crystal  space group  system  method  remark  result
InAl5P4Sb2  P3m1  -  optB88-vdW  -  electronic density of states near the Fermi level (within about 0.4 eV) 0.109 states/eV per atom
CdHgTe2  -  (001) film, about 12 Å thick (on the ordered crystal's own axes)  HSE12s  -  E_vac − E_CBM 3.62 eV
ScNi2Zn intermetallic  P4/mmm  neutral V_Ni center, 32-atom supercell, elemental reference states  DFT-r2SCAN  -  formation energy 1.06 eV
Sc3Ir2In3  P-62m  neutral Sc vacancy, 24-atom cell  DFT-r2SCAN  -  avg. 1NN radial relaxation around the defect (+ outward, − inward) -0.045 angstrom; largest displacement of a host atom 0.191 angstrom
LaPdAg2In4  R-3m  neutral Ag-on-Pd antisite, 32-atom cell, from the pure elements  DFT-PBEsol  -  formation energy 0.95 eV
LiAg3Cl4 (lithium silver chloride)  I-42m  -  DFT-PBEsol  -  directionally averaged hole effective mass (harmonic mean) 1.563 m0; median energy of optical transitions 7.929 eV
InCoSb  F-43m  neutral In interstitial, 24-atom cell  rev-vdW-DF2  -  electronic density of states near the Fermi level (within about 0.4 eV) 0.500 states/eV per atom
Cd2Zn6S5Te3  P3m1  neutral O_i center, 48-site supercell  HSE12s  -  theoretical widest band gap in the vicinity of the Fermi level 1.233 eV; theoretical energy separation between the highest filled and lowest empty states 1.233 eV
Ti2CF2 MXene  -  -  r2SCAN+D3(BJ)  -  average volume per atom 11.0 A^3/atom
Sc4SiTe3  P2/c  Se_Te center (site 1 of 3), substitution level 1/12  TM  -  electronic density of states near the Fermi level (within about 0.4 eV) 0.451 states/eV per atom
TiGeO4  Pmmm  Hf substituting for Ti (site 1 of 2), 1 in 8  DFT-r2SCAN  -  cell length a 2.920 angstrom; lattice constant b 6.414 angstrom; lattice parameter c 6.427 angstrom; average nearest-neighbor distance at the 6-coordinate dopant site 2.037 angstrom; relative change in mean atomic volume 1.434 %
ZrIrCo intermetallic  Imma  -  DFT-PBEsol  -  electronic density of states near the Fermi level (within about 0.4 eV) 1.153 states/eV per atom
Sr2Pd2Ga intermetallic  C2/c  -  DFT-PBEsol  -  K_0 58 GPa
Zr5C4N  C2/m  neutral Zr vacancy (site 1 of 3), 30-atom cell, from the pure elements  DFT (LDA)  doubtful: it includes the strain energy of another functional's geometry  formation energy 9.91 eV
Ta2WMoN4 (tantalum tungsten molybdenum nitride)  P3m1  O_N center (next to 6 Ta), substitution level 1/16  SOGGA  -  electronic density of states near the Fermi level (within about 0.4 eV) 0.308 states/eV per atom
pyrite-type ruthenium dioxide  -  Si_O center, 6.25% Si substitution  DFT-HSE06  -  electronic density of states near the Fermi level (within about 0.4 eV) 0.248 states/eV per atom
barium calcium tungstate (Ba2CaWO6)  Fm-3m  (110) facet, 11.8-Å-thick slab  DFT-PBEsol  -  surface energy 0.95 J m-2
Ti5CrN6 (titanium chromium nitride)  C2/m  W_Ti center (site 3 of 3), substitution level 1/15  PBEsol+DMFT  not the ground state  highest long-lived on-site d-electron moment in the paramagnetic (PM) phase 1.362 μB; maximum equal-time d-shell moment 2.137 μB
Ta2NbMoSe8 (tantalum niobium molybdenum selenide)  Imm2  P_Se center (site 4 of 4), substitution level 1/16  HSE03  doubtful: the cells may differ in a second way, such as a distortion that only some of them made, so their differences needn't come from the stated change  electronic density of states near the Fermi level (within about 0.4 eV) 0.410 states/eV per atom
ThBrCl  P21/m  I_Br center, substitution level 1/8  r2SCAN+D4+SOC  -  electronic density of states near the Fermi level (within about 0.4 eV) 0.430 states/eV per atom
CuZnF5 (copper zinc fluoride)  C2/c  neutral V_Zn center, 28-site supercell  DFT-HSE06  not the ground state  theoretical energy separation between the highest filled and lowest empty states 0.660 eV; total magnetization of the cell 6 μB; largest atomic spin magnetic moment 1.324 μB
ScZnGa5 intermetallic  P4/mmm  neutral V_Ga center (12-fold site), 28-site supercell  HISS  -  electronic density of states near the Fermi level (within about 0.4 eV) 0.279 states/eV per atom
Sc2ZnGa  Fm-3m  (110) surface, 4.7 Å film  DFT-r2SCAN  doubtful  electronic density of states near the Fermi level (within about 0.2 eV) 1.039 states/eV per atom
NbSn2PtTe4Se4  P2/m  -  DFT (LDA)  doubtful: it includes the strain energy of another functional's geometry  mixing enthalpy with respect to P2/m NbSn2PtTe8 and P2/m NbSn2PtSe8 3.006 meV/atom
Ti6MoCu intermetallic  I4/mmm  (100) facet, 4.3-Å-thick slab  DFT-HSE06  -  theoretical band gap E_g 0.00 eV
YAuO2 (yttrium gold oxide)  P63/mmc  (10-10) facet, 6.1-Å-thick slab  DFT (LDA)  -  theoretical band gap E_g 2.89 eV
Ti3Ta4NbC4 (titanium tantalum niobium carbide)  P3m1  -  DFT-HSE06  -  electronic density of states near the Fermi level (within about 0.4 eV) 0.445 states/eV per atom
Ag5Al intermetallic  P-62m  (10-10) facet, 8.6-Å-thick slab  DFT-HSE06  -  vacuum work function 4.30 eV
W2CoPt4Cu intermetallic  P4/mmm  -  DFT-PBEsol  -  electronic density of states near the Fermi level (within about 0.4 eV) 1.186 states/eV per atom; largest atomic spin magnetic moment 1.356 μB
Y5AgIn4  P4/mmm  -  DFT-PBEsol  -  formation enthalpy -0.52 eV per atom
Sc2MoGa5 intermetallic  I4mm  (100) facet, 12.3-Å-thick slab  DFT-r2SCAN  -  surface energy 1.35 J m-2
MnFe7  Cmmm  (100) surface, 6.9 Å film  DFT-HSE06  -  magnetic moment 3.04 μB/atom